Simulation summary

| formula | symmetry | system | method | remark | result |
|---|---|---|---|---|---|
| C | Fd-3m | O on C's site next to a vacancy of C, charge -2, spin 1, about Cs symmetry, nucleus: C with 4 C at 1.54 to 1.56 Å, 4.42 Å from the atom with the most spin, mean of 2 alike | r2SCAN on HSE06 geometries | in a test radical the isotropic part was over 25% off the all-electron value | isotropic ¹³C hyperfine coupling a 16.0 MHz; axial ¹³C hyperfine coupling b (A∥ = a + 2b) 1.95 MHz |
| 4H-SiC | - | titanium in an interstitial position, 4H polytype, charge +1, spin 3/2, about C3v symmetry, nucleus: C with 4 Si at 1.79 to 1.89 Å, 4.0 Å from the atom with the most spin, mean of 3 alike | PBEsol on HSE06 geometries | - | isotropic ¹³C hyperfine coupling a 3.62 MHz; axial ¹³C hyperfine coupling b (A∥ = a + 2b) 0.58 MHz; net spin on the atom (in its Voronoi cell) 0.015 electrons |